formula  space group  system  theory  remark  result
LaBa3LiTeO8  Cmcm  -  r²SCAN+rVV10  -  net magnetic moment μ 0.00 Bohr magnetons per atom
CuBiS (01-1) surface  P1  -  DFT-r2SCAN  -  γ_surf 0.30 J/m²
AlCoLa  P4/nmm  -  DFT-r2SCAN  -  volume per atom 22.3 Å^3/atom
RuSrSi  P4/nmm  -  r²SCAN+rVV10  -  K0 34 GPa
Ag6BiO11C  Cc  -  DFT-r2SCAN  the magnetic order is undecided  maximum local magnetic moment 0.11 μ_B; saturation magnetization 0.03 T; absolute spin polarisation at the Fermi level 13 %; energetic preference for ferromagnetism over the lowest-lying alternative ordering 12 meV per magnetic atom
Ga3AsP2  Cmc21  -  HSE06+D3  -  formation energy -0.46 eV atom⁻¹
Lu10Li10O19  P2  -  DFT-r2SCAN  -  elastic shear modulus 62 GPa; E-modulus 157 GPa
GeMoO5  P2/c  -  r²SCAN+U+rVV10  -  net magnetic moment μ 0.00 Bohr magnetons per atom
ThInCa2Te4  I4/mmm  -  r²SCAN+rVV10  -  K0 46 GPa
Th3As5S  Pmmn  -  DFT-r2SCAN  -  formation energy -1.43 eV atom⁻¹
ScGe2VSe6 (001) surface  F222  -  RPBE  relaxed again to an a axis 11% longer than its try's  Ead of H using RPBE 0.10 eV; adsorption energy of OH calculated with the RPBE functional 0.02 eV; H adsorption energy minus OH adsorption energy (RPBE) 0.08 eV
B33 NiHf (010) surface  -  -  the study of adsorption in HSE06 (starting from r²SCAN's structures)  -  hydrogen adsorption energy calculated with the HSE06 hybrid functional -0.93 eV; sulfur adsorption energy calculated with the HSE06 hybrid functional -2.97 eV; HSE06 adsorption energy of H relative to that of S 2.04 eV
In2HgCu2S5  Cm  -  the study of doping limits (r²SCAN, against HSE06's band edges)  -  n-type doping limit below the CBM 0.06 eV; p-type doping limit above the VBM 0.13 eV
AcI3  P63/m  (10-10) surface  DFT-r2SCAN  -  IP 6.68 eV
NiMn  Pnma  -  DFT-r2SCAN  -  formation energy -0.20 eV atom⁻¹
ThTeS  Pnma  -  DFT-HSE06  -  calculated band-gap energy 0.77 eV
MoGeSi  P4/mmm  -  DFT-r2SCAN  -  density 7.67 g/cm3; cohesive energy of the solid 4.98 eV atom⁻¹; DOS at the Fermi level 0.084 per eV per atom
Pb3RhNi  Pnma  -  DFT-PBEsol  -  volume per atom 21.5 Å^3/atom
B20 cobalt monosilicide (201) surface  -  no spin  r²SCAN+rVV10  -  γ_surf 2.56 J/m²
Ni2LaAs2 (111) surface  P4/nmm  no spin  DFT-r2SCAN  -  γ_surf 1.06 J/m²
GaCa2SbO6  R-3  -  r²SCAN+rVV10  -  net magnetic moment μ 0.00 Bohr magnetons per atom
ZrHf2CN2  P4/nmm  -  DFT-r2SCAN  -  density 11.21 g/cm3; energy relative to competing phases 17 meV atom⁻¹; cohesive energy of the solid 7.61 eV atom⁻¹; DOS at the Fermi level 0.24 per eV per atom
thortveitite-type scandium pyrogermanate  C2/m  -  DFT-HSE06  -  calculated band-gap energy 6.33 eV
Ni13Sc3B2  P6/mmm  -  DFT-r2SCAN  -  formation energy -0.38 eV atom⁻¹